DFT results

reaction Mo(CO)6* → Mo(CO)5* + CO* on Si-terminated tetragonal MoSi2(112) precovered with 2.4 Cl per nm², slab area 1.65 × 10⁻¹⁴ cm² per cell | RPBE//rev-vdW-DF2 (remark: the reactant is unbound in this method, so this means little) | ETS − EIS, with the adsorbed reactant as initial state 1.68 eV